Calculated properties

| formula | symmetry | theory | small-sphere absorption in water over the 400–700 nm range [μm²/μm³] | small-sphere absorption in water over the 700–1350 nm range [μm²/μm³] |
|---|---|---|---|---|
| Sc4CuAl12 | Im-3m | DFT-r2SCAN | 11 | 4.3 |
| Ag2Au2Al | Cmc21 | DFT-r2SCAN | 22 | 3.0 |
| Ca5Mg2Zn2Ga | P4/mbm | DFT-r2SCAN | 32 | 5.6 |
| LaCu9Al4 | I4/mcm | DFT-r2SCAN | 20 | 4.6 |
| Ta2NbB4 | Immm | DFT-r2SCAN | 14 | 5.2 |
| YIr3Zn2 | P6/mmm | DFT-r2SCAN | 20 | 3.2 |
| Ni5Cu | Cmmm | DFT-r2SCAN | 16 | 3.4 |
| TiNi2ZnAl4 | I4/mmm | DFT-r2SCAN | 12 | 5.6 |
| NbMo4Ir5 | P4/mmm | DFT-r2SCAN | 8.0 | 3.8 |
| LiPd2Sn | Fm-3m | DFT-r2SCAN | 40 | 2.1 |
| CaCu6Ga6 | Immm | DFT-r2SCAN | 12 | 3.4 |
| MgTi2Pt2 | P4/mbm | DFT-r2SCAN | 17 | 4.7 |
| TiFe2Ir | F-43m | DFT-r2SCAN | 11 | 4.1 |
| Y3Pt9GaB2 | P-3m1 | DFT-r2SCAN | 15 | 3.7 |
| Ti6CO3N2 | C2/m | DFT-r2SCAN | 37 | 3.3 |
| TmAsSe | Pnma | DFT-r2SCAN | 15 | 3.1 |
| La3MgCu3 | Cmcm | DFT-r2SCAN | 25 | 4.1 |
| Er5Ge3C | P63/mcm | DFT-r2SCAN | 15 | 6.2 |
| Zr2Ni6Ga | P-3m1 | DFT-r2SCAN | 14 | 4.0 |
| Hf2ZrMo | P4/mmm | DFT-r2SCAN | 16 | 5.3 |
| Zr3ZnAl | Cmcm | DFT-r2SCAN | 12 | 3.5 |
| SrPd2Ge2 | I4/mmm | DFT-r2SCAN | 28 | 8.5 |
| La2InF2 | I4/mmm | DFT-r2SCAN | 18 | 9.1 |
| Ca2CuBe2P3 | P63/mmc | DFT-r2SCAN | 5.9 | 0.16 |
| Tb3Cu4Sn4 | Immm | DFT-r2SCAN | 12 | 4.9 |
| Sc5Zn4Ga | P4/mmm | DFT-r2SCAN | 16 | 4.6 |
| Ba2YbReO6 | Fm-3m | DFT-r2SCAN | 3.5 | 13 |
| Sr5Ga2 | Ibam | DFT-r2SCAN | 26 | 5.1 |
| Y2GeSi | Pmc21 | DFT-r2SCAN | 12 | 7.2 |
| Mg2AgBi | P4/mmm | DFT-r2SCAN | 14 | 2.6 |
| Ba2CaPd3Sb4 | P-4m2 | r2SCAN+rVV10 | 18 | 12 |
| Sr2Rh3CuZn4 | P-4m2 | DFT-r2SCAN | 21 | 5.6 |